Simulation summary

We ran r2SCAN+rVV10 on a top Ti atom (originally bonded to 5 O) carrying 1 CF3COO (the surface has 1 H on its O atoms) on clean rutile TiO$_2$(110) surface (surface unit cell of 1.15 nm²) (remark: sensitive to the slab's thickness) and found that its Bader charge of the Ti atom is 2.38 e, its total Bader charge of the ligands is -0.68 e, its outward displacement of the Ti atom is 0.15 Å, its length of the Ti atom's shortest bond to the surface is 1.91 Å and its number of the Ti atom's remaining bonds to the surface is 5.